3C-silicon carbide, Si_C, 3C polytype, charge +1, spin 1/2, about Cs symmetry, nucleus: Si with 3 C at 1.87 to 1.88 Å and 1 Si at 2.16 Å, 2.16 Å from the atom with the most spin by PBEsol on HSE06 geometries → spin density integrated over the atom's Voronoi cell 0.008 electrons
monoclinic hafnia in P2_1/c, no. 14, In_Hf–Nb_Hf center, charge +1, spin 1/2, about C1 symmetry, nucleus: Hf with 7 O at 2.04 to 2.23 Å, 2.23 Å from the atom with the most spin by hybrid DFT (HSE06) → spin density integrated over the atom's Voronoi cell -0.012 electrons, l = 1 component of the spin population in the atom's PAW sphere -0.001 electrons, d contribution to the site's PAW-sphere spin magnetisation -0.012 electrons
monoclinic zirconium dioxide, N_O–Y_Zr center, charge +1, spin 1/2, on the O site with 3 Zr at a mean 2.09 Å, about C1 symmetry, nucleus: Y with 6 O at 2.17 to 2.32 Å and 1 N at 3.02 Å, part of the defect, 3.02 Å from the atom with the most spin by hybrid DFT (HSE06) → spin density integrated over the atom's Voronoi cell 0.000 electrons, d contribution to the site's PAW-sphere spin magnetisation -0.001 electrons
c-silicon, Sn_Si–Cr_i center, charge +1, spin 5/2, about C2v symmetry, nucleus: Si with 4 Si at 2.34 to 2.36 Å, 4.54 Å from the atom with the most spin, mean of 4 alike by hybrid DFT (HSE06) → spin density integrated over the atom's Voronoi cell 0.008 electrons, PAW-sphere s spin population of the atom 0.001 electrons, l = 1 component of the spin population in the atom's PAW sphere 0.001 electrons, d contribution to the site's PAW-sphere spin magnetisation 0.001 electrons